Computed values

| crystal | system | theory | remark | result |
|---|---|---|---|---|
| bare Ag(111) following oxygen adsorption, 6.9 × 10¹⁴ cm⁻² O added | 0.86 nm^2 surface supercell | r2SCAN+rVV10 | a rebuilt layer, which a real surface needn't reach; from a provisional projection | mean ICOHP of the intact back bonds to Ag before the modification (lifted surface Ag bonded to 2 O of the added atoms) -0.67 eV; mean ICOHP of the intact back bonds to Ag after the modification (lifted surface Ag bonded to 2 O of the added atoms) -0.37 eV |
| amorphous In-Zn oxide (In:Zn = 1:2) | O atom (bonded to 1 In and 3 Zn; 2.90 Å from the defect) at an O vacancy holding one H (charge -1; as H on metal; the missing O was bonded to 3 In and 2 Zn; nearest metals In at 1.8 Å, Zn at 2.1 Å, In at 2.3 Å, In at 2.8 Å and Zn at 2.9 Å) | HSE06 on r2SCAN geometries | such values missed their lab check; a learned potential made the glass; it may ionize in a larger cell; metals trap two of the electrons, and in HSE06 such forms are almost never as stable as charge +1 | quadrupole coupling C_Q of ¹⁷O -3.29 MHz |